Q: What does DFT-LDA give for ZrPt₂Se₆ (#12)?
A: The electron effective mass m* is 0.50 m0.

Q: What does vdW-DF2 give for SrSiS₃ (#221)?
A: The N(E) within ~0.2 eV of E_F is 0.512 states/eV per atom, the shear modulus (VRH average) is 30.45 GPa, the Young's modulus E in the Hill approximation is 76.78 GPa, the stiffness matrix element C11 is 90.41 GPa, the stiffness matrix element C12 is 35.03 GPa and the stiffness matrix element C44 is 32.44 GPa.